* amorphous SiO2 with 4.1 OH per nm², reaction [C2H3O2]* + Ru(dmbd)(CO)3 → [C2H3O2]Ru(dmbd)(CO)2* + CO (Ru(dmbd)(CO)3 = tricarbonyl(2,3-dimethylbutadiene)ruthenium) at a full inhibitor layer of acetic acid (bound by AcOH + OH* → C2H3O2* + H2O; 3.4 per nm²), 1.45 nm² cell: r2SCAN+rVV10 (remark: an unconfirmed saddle; one patch of a glass that a learned potential made; the slab has a lower form) Bader charge of the reacting O atom at the transition state -1.23 e, Bader charge of the reacting Ru atom at the transition state 0.86 e, Bader charge of the reacting C atom at the transition state 1.13 e